Calculated properties

C on O's site next to Nb on Hf's site in monoclinic HfO2 (P21/c) (charge -2, spin 1/2, on the O site with 4 Hf at a mean 2.20 Å, about C1 symmetry, nucleus: Nb with 1 C at 1.99 Å and 6 O at 2.10 to 2.36 Å, part of the defect and with the most spin) was studied in PBEsol on HSE06 geometries (remark: transition-metal guests' couplings missed their lab check; the orbital term is left out, and may be large), where its anisotropic hyperfine constant b of ⁹³Nb (A∥ = a + 2b) equals -77.6 MHz. A Nb substitutional on Ga in GaN (charge +1, spin 1/2, about C1 symmetry, nucleus: Nb with 4 N at 1.98 to 2.05 Å, part of the defect and with the most spin) was studied in r2SCAN on HSE06 geometries (remark: transition-metal guests' couplings missed their lab check; the orbital term is left out, and may be large; in a test radical the isotropic part was over 25% off the all-electron value), where its anisotropic hyperfine constant b of ⁹³Nb (A∥ = a + 2b) equals -79.4 MHz. Within DD-PBE0 on HSE06 geometries, a Nb substitutional on Zr neighboring a N substitutional on O in monoclinic ZrO₂ (P2₁/c) (charge -1, spin 1/2, on the O site with 4 Zr at a mean 2.21 Å, about C1 symmetry, nucleus: Nb with 6 O at 2.03 to 2.28 Å and 1 N at 2.04 Å, part of the defect and with the most spin) (remark: transition-metal guests' couplings missed their lab check; the orbital term is left out, and may be large) is found to have an anisotropic hyperfine constant b of ⁹³Nb (A∥ = a + 2b) of -94.0 MHz.